Calculated properties

| compound | space group | method | bulk modulus K [GPa] |
|---|---|---|---|
| Ni2Sn | Fd-3m, no. 227 | PBEsol | 154 |
| Sc3C | P63/mcm | SevenNet-0 (machine-learned potential) | 80 |